Simulation summary

In4NAs2Bi (No. 156) was studied in BEEF-vdW, where its density of states N(E) averaged over approximately EF ± 0.2 eV equals 0.224 states/eV per atom.